{"formula": "V9O17", "sg": "P1", "xc": "r²SCAN+U", "nearest neighbours (V–O) [Å]": 1.71}
{"formula": "HfRhAu2", "sg": "Cmcm", "xc": "r2SCAN", "mean interband ε2 from 800 to 2500 nm": 26}
{"formula": "Ba3N2", "sg": "P-3m1", "xc": "r²SCAN+rVV10", "field gradient Vzz (N) [×10²¹ V/m²]": 0.06, "field gradient's asymmetry (N)": 0.00, "quadrupole coupling size (N) [MHz]": 0.032, "highest NQR line (N) [MHz]": 0.024}
{"formula": "Rh3CuZn4", "sg": "No. 139", "xc": "r2SCAN", "computed band gap [eV]": 0.0}